First-principles data

According to PET-OMat-S (machine-learned potential), a neutral vacant nitrogen site (Vac(N)) (site 5 of 5) in B3Ga2N5 (#8) (vs. pure elements, 30 atoms/cell) has a formation energy of 3.66 eV.
At the DFT-PBEsol level, Pb2CdSeTe2 (Imm2) shows a volume per atom of 29.5 Å³/atom.
At the DFT-PBEsol level, a (101) slab of MoTi4 (#87) (8.7 Å thick film) shows a calculated energy gap of 0.00 eV.
According to DFT-HSE06, a neutral Rh vacancy in MgRh2Si (Cmcm) (24-atom cell) has a density of states N(E) averaged over approximately EF ± 0.4 eV of 0.354 states/eV per atom.
According to DFT-r2SCAN, a (11-20) slab of ordered AlP0.75As0.25 (#156) (7.8 Å thick film) has a VBM depth below vacuum of 5.99 eV.
At the DFT-PBEsol level, a slab model of the (101) surface of Ir3Si (about 11 Å thick, with platinum in place of the outermost iridium) shows an E_vac − EF of 5.26 eV.
According to DFT-r2SCAN, a (010) slab of LaP2Sb (#8) (4.0 Å thick film) (remark: doubtful: the cells may differ in a second way, such as a distortion that only some of them made, so their differences needn't come from the stated change) has a surface energy σ of 0.58 J m⁻².
At the DFT-HSE06 level, a (010) slab of HgI2Pb2S2 (#12) (6.6 Å thick film) shows an EA of 3.47 eV.